Simulation summary

| compound | space group | system | functional | remark | result |
|---|---|---|---|---|---|
| PbAl2ZrO6 | R32 | - | PBEsol | - | volume 10.4 A^3/atom |
| B19 AuTi | Pmma | -1.5% [010] uniaxial strain | PBEsol | - | magnetic moment 0.25 μ_B/atom |
| GaCdPd10As2 | Pmmm | - | r²SCAN+rVV10 | - | average DOS within approximately ±0.4 eV of the Fermi level 0.299 states/eV per atom |
| InAuSr | Pnma | - | r2SCAN | - | average DOS within approximately ±0.4 eV of the Fermi level 0.463 states/eV per atom; shear modulus (VRH average) 20.67 GPa; VRH Young's modulus 55.10 GPa; ν_VRH 0.333; longitudinal wave velocity of the polycrystalline aggregate 3.133 km s⁻¹; S-wave velocity of the polycrystalline material 1.568 km s⁻¹ |
| BiTl4Ag4Cs4Sb3 | R3m | - | PET-OMat-S (machine-learned potential) | - | B0 18 GPa |
| NiPdFe | I4mm | - | PBEsol | - | volume 12.2 A^3/atom |
| SnTaZrS6 | Cm | - | rev-vdW-DF2 | - | average DOS within approximately ±0.2 eV of the Fermi level 0.250 states/eV per atom |
| Cs2NpBr6 | Fm-3m | - | PBEsol+SOC | not the ground state | maximum local spin moment 2.813 Bohr magnetons; maximum on-site orbital magnetic moment (absolute value) 3.887 Bohr magnetons |
| In2Bi2BaO7 | R32 | - | HSE06 | - | formation energy -1.56 eV per atom |
| Ga3InPSb3 | Amm2 | +3% (100) biaxial strain | PBEsol | - | strain-induced change in total energy 16.12 meV per atom; mean in-plane stress σ∥ (positive = tensile) 3.046 GPa |
| PdCoY2C | P4/mmm | - | LDA | - | average DOS within approximately ±0.2 eV of the Fermi level 0.482 states/eV per atom |
| PdInSn4 | P4/mmm | - | PET-OMAD-S (machine-learned potential) | - | elastic stiffness coefficient c11 82.68 GPa; elastic stiffness coefficient c12 46.46 GPa; elastic stiffness coefficient c13 48.29 GPa; elastic stiffness coefficient c33 71.15 GPa; elastic stiffness coefficient c44 -4.87 GPa |
| Bi2SnHg | P4/mmm | - | rVV10 | doubtful: it relaxed to a cell whose proportions differ from the given one's by over 8% | volume 30.9 A^3/atom |
| Pt6NiFe5 | Immm | - | SevenNet-l3i5 (machine-learned potential) | not the ground state | B0 215 GPa |
| Ge4SSeTe2 | I-42m | - | LDA | - | volume 27.3 A^3/atom |
| Nb3Mo2Al | P4/mmm | - | PBEsol | without LO-TO splitting | maximum zone-center phonon frequency (no LO-TO splitting) 313 1/cm |